monoclinic zirconium dioxide, substitutional silicon on the zirconium site next to substitutional calcium on the zirconium site, charge -1, spin 1/2, about C1 symmetry, nucleus: Zr with 7 O at 2.07 to 2.26 Å, 2.26 Å from the atom with the most spin
functional: PBEsol on HSE06 geometries
remark: this charge is never the stable one
quadrupole interaction constant eQV_zz/h for zirconium-91: -35.5 MHz
spin density integrated over the atom's Voronoi cell: -0.012 electrons